Simulation summary

We ran PBE0-D3(BJ)/SMD//B3LYP-D4 with no outer waters and a literature proton hydration energy on the reaction [GaCl₂(H₂O)₄]⁺ ⇌ [GaCl₂(OH)(H₂O)₂] + H₂O + H⁺ in aqueous solution (remark: the same calculation in ωB97M-V/SMD missed its lab check; the method's mean absolute error on like measurements is 4.1 log units) and found that its pK_a at 25 °C is 0.0.

When the aqueous equilibrium [TeOF(OH)4]⁻ ⇌ [TeO2F(OH)3]²⁻ + H⁺ is calculated with r2SCAN-D4/SMD//B3LYP-D4 with no outer waters and a literature proton hydration energy (remark: the same calculation in ωB97M-V/SMD missed its lab check; the method's mean absolute error on like measurements is 4.0 log units), the pK_a at 25 °C is 14.6.